Computed values

DFT (r2SCAN) gives N diffusion along the Σ17 (410)[001] symmetric tilt grain boundary in fcc Cu (remark: this method missed its lab check) an activation energy for migration of interstitial N along [001] of 0.61 eV and an activation energy for migration of interstitial N along [1-40] of 1.49 eV.

DFT (r2SCAN) gives N diffusion along the Σ11 (332)[1-10] symmetric tilt grain boundary in bcc Mo (remark: this method missed its lab check) an activation energy for migration of interstitial N along [1-10] of 2.05 eV and an activation energy for migration of interstitial N along [11-3] of 1.45 eV.